Simulation summary

Calculations on ZnWO4 (P2/c) with r2SCAN yield a mean linear thermal expansion (1000 K) of 10.3 ppm/K and a mean linear thermal expansion (1300 K) of 10.4 ppm/K. Calculations on K₂Mn(SO₄)₂·2H₂O (P1̄) with r²SCAN+U yield a rms displacement along one axis at 0 K (K) of 0.064 Å, a rms displacement along one axis at 0 K (Mn) of 0.048 Å, a rms displacement along one axis at 0 K (H) of 0.142 Å, a rms displacement along one axis at 0 K (S) of 0.046 Å and a rms displacement along one axis at 0 K (O) of 0.068 Å. Calculations on AgMgGaTe₃ (Cm) with r²SCAN+rVV10 and r²SCAN (remark: signs depend on the cell's orientation) yield a piezoelectric strain coefficient (d31) of 1.2 pC/N, a piezoelectric strain coefficient (d32) of 0.5 pC/N, a piezoelectric strain coefficient (d33) of -2.1 pC/N and a piezoelectric strain coefficient (d35) of -1.4 pC/N. With r²SCAN+U+rVV10, we obtain for CdI2-type CoO₂ (temp. 600 K) a lattice thermal conductivity within one 100 nm grain (a) of 59 W/(m K), a lattice thermal conductivity within one 100 nm grain (b) of 59 W/(m K) and a lattice thermal conductivity within one 100 nm grain (c) of 1.6 W/(m K).